Task: estimate the PBE result for a (11-20) slab of WMo3N4 (space group P-6m2, #187) (4.3 Å slab).
Answer: calculated band-gap energy 0.0 eV

Task: estimate the r2SCAN+rVV10 result for a (010) slab of Ta2O5 (space group Cmmm, #65) (19.5 Å slab) (remark: doubtful: it includes the strain energy of another functional's geometry).
Answer: surface energy σ 1.0 J/m^2